With HSE06, we obtain for MgSnO3 (magnesium metastannate) [P4/mbm, #127] a calculated Eg^dir of 3.448 eV and a median optical excitation energy of 10.64 eV. Calculations on InAl3NAs3 [Pmm2, #25] with BEEF-vdW yield a transverse elastic wave velocity in the polycrystal of 3.016 km/s and an elastic Debye temperature θD of 363.9 K. Calculations on Zn9Ni2Au [P4/mmm, #123] with LDA yield a DOS within ~0.4 eV of EF of 0.307 states/eV per atom. With r2SCAN, we obtain for Ga5AlN3As3 [P3m1] (+2.4% biaxial strain in the (0001) plane) a DOS within ~0.4 eV of EF of 0.087 states/eV per atom, an E(ε) − E(0) of 12.21 meV atom⁻¹ and a ⟨σ∥⟩ (tension positive) of 4.806 GPa. With GW (G0W0@PBE), we obtain for MgCd2Zn3S6 [P3m1, #156] a calculated Eg^dir of 2.487 eV. Calculations on Sc4TaTiCo6 [I4/mmm, #139] with PBEsol yield a DOS within ~0.4 eV of EF of 0.763 states/eV per atom, a degree of spin polarisation around EF of 8.14 %, a Voigt–Reuss–Hill shear modulus of 59.03 GPa, a Young's modulus (Voigt–Reuss–Hill average) of 154.9 GPa, a C11 of 214.8 GPa and a C12 of 93.06 GPa. With r2SCAN+D3(BJ)-ATM, we obtain for ordered Mg2TeI1.5Br0.5 [Cm, #8] an atomic volume of 30.3 Å³ per atom. Calculations on ordered Rb0.5K0.5PbSb [P3m1, #156] with PET-MAD-S 1.6 (machine-learned potential) yield a bulk modulus K of 20 GPa.